{"compound": "Sr3Mg4ON4", "space_group": "P2/m", "method": "DD-r2SCANH with spin-orbit coupling", "DD-r²SCANH direct–fundamental gap difference E_g,dir − E_g [eV]": 0.13}
{"compound": "Ga2Al4O9", "space_group": "P-3c1", "method": "DD-r2SCANH with spin-orbit coupling", "DD-r²SCANH direct–fundamental gap difference E_g,dir − E_g [eV]": 0.06}
{"compound": "MgIn10Se8S8", "space_group": "R-3m", "method": "DD-r2SCANH with spin-orbit coupling", "DD-r²SCANH direct–fundamental gap difference E_g,dir − E_g [eV]": 0.04}
{"compound": "La2O2(CN2)", "space_group": "Cmce", "method": "DD-r2SCANH with spin-orbit coupling", "DD-r²SCANH direct–fundamental gap difference E_g,dir − E_g [eV]": 0.08}
{"compound": "chalcopyrite AgInS2", "space_group": "I-42d", "method": "DD-r2SCANH with spin-orbit coupling", "DD-r²SCANH direct–fundamental gap difference E_g,dir − E_g [eV]": 0.00}
{"compound": "Rb2Ti(IO3)6", "space_group": "R-3", "method": "DD-r2SCANH with spin-orbit coupling", "DD-r²SCANH direct–fundamental gap difference E_g,dir − E_g [eV]": 0.18}
{"compound": "MgScInSe4", "space_group": "Imma", "method": "DD-r2SCANH with spin-orbit coupling", "DD-r²SCANH direct–fundamental gap difference E_g,dir − E_g [eV]": 0.00}
{"compound": "BaCu2O4", "space_group": "I4_1/a", "method": "DD-r2SCANH with spin-orbit coupling", "DD-r²SCANH direct–fundamental gap difference E_g,dir − E_g [eV]": 0.01}
{"compound": "CdZnTe2", "space_group": "I-42d", "method": "DD-r2SCANH with spin-orbit coupling", "DD-r²SCANH direct–fundamental gap difference E_g,dir − E_g [eV]": 0.00}
{"compound": "Sr4Bi2Se", "space_group": "I-42d", "method": "DD-r2SCANH with spin-orbit coupling", "DD-r²SCANH direct–fundamental gap difference E_g,dir − E_g [eV]": 0.00}
{"compound": "CuAl2PN4", "space_group": "Pmn2_1", "method": "DD-r2SCANH with spin-orbit coupling", "DD-r²SCANH direct–fundamental gap difference E_g,dir − E_g [eV]": 0.25}
{"compound": "YBiAsCl3", "space_group": "P-3", "method": "DD-r2SCANH with spin-orbit coupling", "DD-r²SCANH direct–fundamental gap difference E_g,dir − E_g [eV]": 0.22}